First-principles data

| compound | space group | system | method | remark | true stress at the first instability (by a soft phonon) [GPa] | engineering tensile strain at the first instability [%] |
|---|---|---|---|---|---|---|
| iridium oxide | P42/mnm | rutile type, tensile loading in the [110] direction, transverse and shear stresses relaxed | r2SCAN | not checked against measurements; approximate; only a few wavevectors were tested | 38.0 | 14.1 |